Calculated properties

Within PBE0@PBE, MgZnO₂ (P4/mmm) is found to have a calculated band gap of 3.99 eV. As measured, Mg0.5Zn0.5O (alloy) has a band gap of 4.5 eV (film, metastable solid solution).